Calculated properties

- Li2Ba2AgAsTe2 [P3m1]: r2SCAN+rVV10 volume 29.4 Å³ per atom
- Ce4Os7 [P-3m1]: r2SCAN volume 19.7 Å³ per atom
- V6CrIr [I4/mmm]: r2SCAN volume 13.0 Å³ per atom
- Ca12Ga8Al3SbSi12N36 [P1]: r2SCAN volume 12.1 Å³ per atom
- La4Pd2ThTe8 [I-4]: r2SCAN+rVV10 volume 31.1 Å³ per atom
- Ta2VCdP2S2 [R-3m], spin polarisation off: r2SCAN volume 17.7 Å³ per atom
- Cu2SiS3 [Imm2]: r2SCAN volume 17.4 Å³ per atom
- Nd2GaAlO6 [P21/c]: HSE06 volume 11.1 Å³ per atom